| Compound | Space group | Method | Result |
|---|---|---|---|
| Au5Ga2Ge2 | C2/m | DFT (r2SCAN) | electrons per atom (filled shells, Au 5d) 9.6; band centre from the Fermi level (filled shells, Au 5d) -5.12 eV; electrons per atom (filled shells, Ga 4s) 1.4; band centre from the Fermi level (filled shells, Ga 4s) -6.38 eV; electrons per atom (filled shells, Ga 4p) 2.1; band centre from the Fermi level (filled shells, Ga 4p) -4.22 eV |
| Ni2PdPt2 | C2/m | DFT (r2SCAN) | electrons per atom (filled shells, Ni 3d) 8.7; band centre from the Fermi level (filled shells, Ni 3d) -2.08 eV; electrons per atom (filled shells, Pd 4d) 9.3; band centre from the Fermi level (filled shells, Pd 4d) -3.23 eV; electrons per atom (filled shells, Pt 5d) 9.0; band centre from the Fermi level (filled shells, Pt 5d) -3.52 eV |
| HgInVCl6 | C2 | r2SCAN+U+rVV10 | electrons per atom (filled shells, Hg 5d) 10; band centre from the valence band top (filled shells, Hg 5d) -3.75 eV; electrons per atom (filled shells, In 5s) 0.8; band centre from the valence band top (filled shells, In 5s) -7.74 eV; electrons per atom (filled shells, In 5p) 1.4; electrons per atom (filled shells, V 3d) 3.4 |
| LaAgGa5 | P4/mmm | DFT (r2SCAN) | electrons per atom (filled shells, Ga 4s) 1.2; band centre from the Fermi level (filled shells, Ga 4s) -5.97 eV; electrons per atom (filled shells, Ga 4p) 1.9; band centre from the Fermi level (filled shells, Ga 4p) -3.15 eV |
| scheelite-type PbWO4 | I41/a | DFT (r2SCAN) | electrons per atom (filled shells, Pb 6s) 1.9; band centre from the valence band top (filled shells, Pb 6s) -5.09 eV; electrons per atom (filled shells, Pb 6p) 0.8; band centre from the valence band top (filled shells, Pb 6p) -3.77 eV; electrons per atom (filled shells, W 5d) 3.2; band centre from the valence band top (filled shells, W 5d) -4.18 eV |
| Rb2NaCrBr6 | Fm-3m | r2SCAN+U+rVV10 | electrons per atom (filled shells, Rb 4p) 6.0; band centre from the valence band top (filled shells, Rb 4p) -9.41 eV; electrons per atom (filled shells, Cr 3d) 4.5; band centre from the valence band top (filled shells, Cr 3d) -2.28 eV; electrons per atom (filled shells, Br 4p) 5.6; band centre from the valence band top (filled shells, Br 4p) -1.52 eV |
| Ir2ZnIn4 | R-3m | DFT (r2SCAN) | electrons per atom (filled shells, In 5p) 1.9; band centre from the Fermi level (filled shells, In 5p) -3.54 eV |
| CaCo2GeP | I4mm | DFT (r2SCAN) | electrons per atom (filled shells, P 3p) 3.9; band centre from the Fermi level (filled shells, P 3p) -4.73 eV |
| Mg3PdCu2 | P4/mmm | DFT (r2SCAN) | electrons per atom (filled shells, Pd 4d) 9.7; band centre from the Fermi level (filled shells, Pd 4d) -3.23 eV; electrons per atom (filled shells, Cu 3d) 9.9; band centre from the Fermi level (filled shells, Cu 3d) -3.11 eV |
| Au6Al2Sn | C2/m | DFT (r2SCAN) | electrons per atom (filled shells, Au 5d) 9.7; band centre from the Fermi level (filled shells, Au 5d) -4.91 eV; electrons per atom (filled shells, Al 3p) 2.4; band centre from the Fermi level (filled shells, Al 3p) -4.17 eV; electrons per atom (filled shells, Sn 5s) 1.7; band centre from the Fermi level (filled shells, Sn 5s) -7.38 eV |
| Ba6Co25S27 | P-1 | DFT (r2SCAN) | electrons per atom (filled shells, Ba 5p) 6.0; band centre from the valence band top (filled shells, Ba 5p) -13.62 eV; electrons per atom (filled shells, Co 3d) 7.7; band centre from the valence band top (filled shells, Co 3d) -2.49 eV; electrons per atom (filled shells, S 3p) 4.9; band centre from the valence band top (filled shells, S 3p) -4.56 eV |
| Ag2BiAsS4 | Imma | DFT (r2SCAN) | electrons per atom (filled shells, Ag 4d) 9.8; band centre from the valence band top (filled shells, Ag 4d) -3.79 eV; electrons per atom (filled shells, Bi 6s) 2.0; band centre from the valence band top (filled shells, Bi 6s) -10.63 eV; electrons per atom (filled shells, Bi 6p) 2.2; electrons per atom (filled shells, As 4s) 2.0 |
| Bi2(SO4)3 | R-3c | DFT (r2SCAN) | electrons per atom (filled shells, Bi 6s) 1.9; band centre from the valence band top (filled shells, Bi 6s) -8.02 eV; electrons per atom (filled shells, Bi 6p) 1.1; band centre from the valence band top (filled shells, Bi 6p) -5.96 eV; electrons per atom (filled shells, S 3p) 1.2; band centre from the valence band top (filled shells, S 3p) -6.31 eV |
| CoRhSi | P4/nmm | DFT (r2SCAN) | electrons per atom (filled shells, Co 3d) 7.8; band centre from the Fermi level (filled shells, Co 3d) -2.70 eV; electrons per atom (filled shells, Rh 4d) 8.4; band centre from the Fermi level (filled shells, Rh 4d) -2.90 eV; electrons per atom (filled shells, Si 3p) 2.8; band centre from the Fermi level (filled shells, Si 3p) -4.62 eV |
| C17H12Cl5N4Re | P-1 | r2SCAN+rVV10 | electrons per atom (filled shells, H 1s) 0.7; band centre from the valence band top (filled shells, H 1s) -6.45 eV; electrons per atom (filled shells, Cl 3p) 5.3; band centre from the valence band top (filled shells, Cl 3p) -2.97 eV |
| Y2CoO5 | Pnma | r2SCAN+U | electrons per atom (filled shells, Y 4d) 1.1; band centre from the Fermi level (filled shells, Y 4d) -2.69 eV; electrons per atom (filled shells, Co 3d) 6.8; band centre from the Fermi level (filled shells, Co 3d) -4.53 eV; electrons per atom (filled shells, O 2p) 4.9; band centre from the Fermi level (filled shells, O 2p) -2.26 eV |